DFT results

transition-state theory on rev-vdW-DF2//r2SCAN+rVV10 predicts that H2 adsorbed on amorphous Al2O3 with 7.2 OH per nm², carrying the product of O-H* + RuO4 → O-RuO3(OH)* (1.11 nm² of surface per supercell) (remark: not checked against measurements; one patch of a glass that a learned potential made; the slab has a lower form) has an Arrhenius activation energy of molecular desorption at 250 °C of 0.02 eV, a base-10 logarithm of the rate constant for desorption of the intact molecule in s⁻¹ at 150 °C of 12.8, a base-10 logarithm of the rate constant for desorption of the intact molecule in s⁻¹ at 250 °C of 12.9, a base-10 logarithm of the rate constant for desorption of the intact molecule in s⁻¹ at 350 °C of 12.9 and a base-10 logarithm of the rate constant for desorption of the intact molecule in s⁻¹ at 450 °C of 12.9.
transition-state theory on r2SCAN+rVV10 predicts that tricarbonyl(1,3-cyclohexadiene)ruthenium adsorbed on a full inhibitor layer of butanal (bound by butanal → C4H7O* + ½ H2; 3.8 per nm²) on clean (0001) surface of ruthenium (1.57 nm² of surface per supercell) (remark: not checked against measurements; with estimated vibrations) has an Arrhenius activation energy of molecular desorption at 250 °C of 0.64 eV, a log10(ν_des / s⁻¹) for desorption of the intact molecule at 250 °C of 18.1, a base-10 logarithm of the rate constant for desorption of the intact molecule in s⁻¹ at 150 °C of 10.4, a base-10 logarithm of the rate constant for desorption of the intact molecule in s⁻¹ at 250 °C of 11.9 and a base-10 logarithm of the rate constant for desorption of the intact molecule in s⁻¹ at 350 °C of 12.8.
transition-state theory on r2SCAN+rVV10 gives tricarbonyl(trimethylenemethane)ruthenium adsorbed on a full inhibitor layer of acetylacetone (enol) (bound by Hacac → C5H7O2* + ½ H2; 2.7 per nm²), less one molecule per cell, on clean (110) surface of tungsten (1.48 nm² of surface per supercell) (remark: not checked against measurements; with estimated vibrations) an Arrhenius activation energy of molecular desorption at 250 °C of 5.04 eV, a log10(ν_des / s⁻¹) for desorption of the intact molecule at 250 °C of 20.3, a base-10 logarithm of the rate constant for desorption of the intact molecule in s⁻¹ at 150 °C of -39.8, a base-10 logarithm of the rate constant for desorption of the intact molecule in s⁻¹ at 250 °C of -28.3 and a base-10 logarithm of the rate constant for desorption of the intact molecule in s⁻¹ at 350 °C of -20.5.
transition-state theory on HSE06-D3(BJ)//r2SCAN+rVV10 gives MoCl5 adsorbed on a full inhibitor layer of HCOOH (bound by HCOOH + OH* → CHO2* + H2O; 4.1 per nm²), less one molecule per cell, on amorphous SiO₂ with 4.1 OH/nm² (1.45 nm² of surface per supercell) (remark: not checked against measurements; one patch of a glass that a learned potential made; the slab has a lower form; with estimated vibrations) an Arrhenius activation energy of molecular desorption at 400 °C of 1.00 eV, a base-10 logarithm of the rate constant for desorption of the intact molecule in s⁻¹ at 250 °C of 8.4, a base-10 logarithm of the rate constant for desorption of the intact molecule in s⁻¹ at 400 °C of 10.6 and a base-10 logarithm of the rate constant for desorption of the intact molecule in s⁻¹ at 550 °C of 11.9.
transition-state theory on HSE06-D3(BJ)//r2SCAN+rVV10 gives HfCl4 adsorbed on a full inhibitor layer of acetylacetone (enol) (bound by Hacac + NH2* → C5H7O2* + NH3; 3.4 per nm²) on amorphous Si3N4 with 4.3 NH2 and 4.3 NH per nm² (1.16 nm² cell) (remark: not checked against measurements; one patch of a glass that a learned potential made; the slab has a lower form; with estimated vibrations) an Arrhenius activation energy of molecular desorption at 250 °C of 1.49 eV, a base-10 logarithm of the rate constant for desorption of the intact molecule in s⁻¹ at 150 °C of 1.1, a base-10 logarithm of the rate constant for desorption of the intact molecule in s⁻¹ at 250 °C of 4.5 and a base-10 logarithm of the rate constant for desorption of the intact molecule in s⁻¹ at 350 °C of 6.8.
transition-state theory on optB88-vdW//r2SCAN+rVV10 gives bis(cyclopentadienyl)ruthenium adsorbed on a full inhibitor layer of pyridine (bound by pyridine → C5H4N* + ½ H2; 4.7 per nm²), less one molecule per cell, on clean (111) surface of copper (1.48 nm² of surface per supercell) (remark: not checked against measurements; with estimated vibrations) an Arrhenius activation energy of molecular desorption at 250 °C of 0.69 eV, a base-10 logarithm of the rate constant for desorption of the intact molecule in s⁻¹ at 150 °C of 8.0, a base-10 logarithm of the rate constant for desorption of the intact molecule in s⁻¹ at 250 °C of 9.6 and a base-10 logarithm of the rate constant for desorption of the intact molecule in s⁻¹ at 350 °C of 10.7.
transition-state theory on HSE06-D3(BJ)//r2SCAN+rVV10 predicts that bis(cyclopentadienyl)dimethylhafnium adsorbed on a full inhibitor layer of acetic acid (bound by AcOH + OH* → C2H3O2* + H2O; 6.7 per nm²) on amorphous HfO₂ with 6.7 OH/nm² (1.19 nm² of surface per supercell) (remark: not checked against measurements; one patch of a glass that a learned potential made; with estimated vibrations) has an Arrhenius activation energy of molecular desorption at 250 °C of 0.72 eV, a base-10 logarithm of the rate constant for desorption of the intact molecule in s⁻¹ at 150 °C of 9.2, a base-10 logarithm of the rate constant for desorption of the intact molecule in s⁻¹ at 250 °C of 10.9 and a base-10 logarithm of the rate constant for desorption of the intact molecule in s⁻¹ at 350 °C of 12.0.